Formula & System & Theory & Computed smallest valence-to-conduction band gap at the same k-point [eV] \\
\hline
cubic zinc peroxide & +1% biaxial strain in the (110) plane, other dimensions held & hybrid DFT (HSE06) & 4.518 \\